Crystal  Symmetry  System  Theory  Remark  Result
K4ZnP2  R-3m  +1% biaxial strain in the (0001) plane, other dimensions held  PBEsol  doubtful  direction-averaged optical dielectric constant 4.742; polarization-averaged long-wavelength refractive index 2.178
ZrSi4C5  P3m1  -  PBE0@PBE  -  theoretical band gap 2.16 eV
ordered Cd0.25Zn0.75Se  P-43m  -  PBEsol  -  incompressibility 61 GPa
SnGeSi2O8  C2  +2% biaxial strain in the (010) plane, other dimensions held  PBE0@PBE  -  theoretical band gap 6.13 eV